First-principles data

r²SCAN run on Sr5In3 (space group I4/mcm, tetragonal) finished: unscreened Drude ħω_p = 1.81 eV, lowest bulk plasmon energy = 9.73 eV, LSPR quality factor −ε′/ε″ (λ = 633 nm) = 0.28, opaque-surface solar absorptance α_sol = 47 %, VLT (10 nm film) = 37 %, spectral width of the indefinite-permittivity range = 0.00 eV